Computed values

compound & case & theory & remark & electron Schottky barrier shift (positive if the effective work function rises) [eV] \\
\hline
Mg on Hf's site in a stack of monoclinic HfO2(010) between Mo(110) electrodes & 2.8 Å from the electrode's outer plane at interface 1, at a site bonded to 1 Mo + 5 O, 9.4×10¹³ per cm² & HSE06 & one site in one model; includes another atom's leaving its site; another form of the defect shifts it differently; only its sign was checked against measurements & 0.04 \\